DFT results

Sc2ZnTiO6 (R-3) | r²SCAN+D3(BJ)-ATM (remark: doubtful) | electron effective mass 1.83 m_0